Computed values

With r2SCAN, we obtain for Hf5Ir3 (space group P63/mcm) an iridium electric field gradient (Vzz) of -4.76 ×10²¹ V/m², an asymmetry parameter of the electric field gradient at Ir of 0.68, an Ir quadrupolar coupling constant CQ (absolute value) of 93.9 MHz and a highest ν_NQR(Ir) of 50.4 MHz. Calculations on Mn on Sb's site in Sb2S3 (space group C2/m) (site 4i at 0.13 0 0.49, in the growth that favours it most) with r2SCAN+rVV10 with HSE06 band edges (remark: further charges may be stable) yield a formation energy at the VBM for charge state +4 of 1.25 eV, a formation energy at the VBM for charge state +1 of 0.67 eV and a formation energy at the VBM for charge state 0 of 0.90 eV. Calculations on H7K4O18P4Ru2 (space group P21/c) with HSE06 yield a theoretical minimum direct energy gap of 1.96 eV. Calculations on GePt5 (space group C2/m) with r2SCAN yield a smallest principal Drude plasma energy ħω_p of 2.92 eV. Calculations on the point defect Co_Mg in BCoMgO4 (space group Pnma) (defect formation energy minimized over growth conditions) with r2SCAN with HSE06 band edges yield a formation energy at the VBM for charge state 0 of 0.37 eV. With r2SCAN+rVV10, we obtain for HgNa6Te4 (space group Imm2) a mercury electric field gradient (Vzz) of 40.4 ×10²¹ V/m², an asymmetry parameter of the electric field gradient at Hg of 0.45, a Hg quadrupolar coupling constant CQ (absolute value) of 378 MHz and a highest ν_NQR(Hg) of 195 MHz. Calculations on the point defect Vac_O in O5V2 (space group C2/m) (Wyckoff position 4i (0.15, 0, 0.48)) with DD-RSH-CAM (remark: further charges may be stable) yield a (2+/+) thermodynamic transition level above the valence band edge of 1.93 eV and a (2+/+) thermodynamic transition level below the conduction band edge of 2.38 eV. Calculations on AlMnNi2 (space group I4/mmm) with r2SCAN with spin–orbit coupling yield a Mn orbital moment for magnetization along the c axis of 0.017 μ_B and a μ_orb of Mn (spins ∥ a) of 0.015 μ_B. Calculations on CrIr2Ni (space group Pmmm) with r2SCAN yield an iridium electric field gradient (Vzz) of 8.11 ×10²¹ V/m², an asymmetry parameter of the electric field gradient at Ir of 0.01, an Ir quadrupolar coupling constant CQ (absolute value) of 160 MHz and a highest ν_NQR(Ir) of 80.0 MHz. Calculations on TiNbI6 (space group C2/m) with r2SCAN+U+rVV10 shifted to the HSE06 gap yield a 589 nm absorption coefficient due to k-conserving transitions of 5.8 per μm. Calculations on the point defect S_N in N2O3Ti3 (space group Cmcm) (in equilibrium with the competing phases the host would decompose into) with r2SCAN with HSE06 band edges (remark: further charges may be stable) yield a formation energy at the VBM for charge state +1 of -0.41 eV. With r2SCAN, we obtain for Ir2Ni (space group Cmcm) an iridium electric field gradient (Vzz) of 4.39 ×10²¹ V/m² and an asymmetry parameter of the electric field gradient at Ir of 0.77. With r2SCAN with HSE06 band edges, we obtain for F on O's site in CuNbO3 (space group P21/c) (site 4e at 0.25 0.62 0.01, in the growth that favours it most) (remark: further charges may be stable) a defect formation enthalpy with the Fermi energy at midgap of 0.51 eV. Calculations on CdCeRbSe3 (space group Cmcm) with HSE06 yield a theoretical minimum direct energy gap of 3.00 eV. Calculations on Sb vacancy in GaAl4Sb5 (space group Imm2) (site 2b at 0 0.5 0.75) with DD-RSH-CAM (remark: further charges may be stable) yield a (+/−) thermodynamic transition level above the valence band edge of 0.66 eV, a (+/−) thermodynamic transition level below the conduction band edge of 0.98 eV and a (−/3−) thermodynamic transition level below the conduction band edge of 0.55 eV. Calculations on HfMnSb (space group Pnma) with r2SCAN with spin–orbit coupling yield a magnetocrystalline anisotropy constant of 0.66 MJ/m³ and a magnetic anisotropy ΔE of 0.24 meV per magnetic atom. With r2SCAN with HSE06 band edges, we obtain for interstitial O in Zr3SiO8 (space group I-42m) a number of unpaired electrons in the +2 charge state of 2. Calculations on the point defect Ce_C in diamond (C) (defect formation energy minimized over growth conditions) with r2SCAN with HSE06 band edges yield a defect formation enthalpy with the Fermi energy at midgap of 18.81 eV. Calculations on AgCo4Ga5 (space group P4/mmm) with r2SCAN yield a TCW of -59 K. With r2SCAN with spin–orbit coupling, we obtain for MgMnB4 (space group P6/mmm) a Mn orbital moment for magnetization along the c axis of 0.004 μ_B and a μ_orb of Mn (spins ∥ a) of -0.001 μ_B. With HSE06 with spin–orbit coupling, we obtain for CuNa2P (space group Cmcm) an intrinsic Seebeck coefficient at 600 K with DOS scattering of -859 uV/K and an intrinsic Seebeck coefficient at 900 K with DOS scattering of -616 uV/K. With r2SCAN with spin–orbit coupling, we obtain for Fe5O8 (space group C2/m) a magnetocrystalline anisotropy constant of 0.82 MJ/m³, a magnetic anisotropy ΔE of 0.14 meV per magnetic atom, a magnetic anisotropy field HK of 6.2 T, a magnetic hardness parameter of 3.06 and a theoretical maximum energy product of 22 kJ/m³. Calculations on gold-197 Mössbauer spectra of Au6Cs3S5Tl (space group P31m) with r2SCAN+rVV10 yield a quadrupole splitting ΔEQ of Au of -5.69 mm/s, a gold electric field gradient (Vzz) of -53.6 ×10²¹ V/m² and an asymmetry parameter of the electric field gradient at Au of 0.08. Calculations on Mn on Ga's site in Ga2Te3 (space group Cc) (site 4a at 0 0.09 0) with r2SCAN+rVV10 with HSE06 band edges (remark: further charges may be stable) yield a (0/−) thermodynamic transition level above the valence band edge of 0.00 eV and a (0/−) thermodynamic transition level below the conduction band edge of 1.35 eV.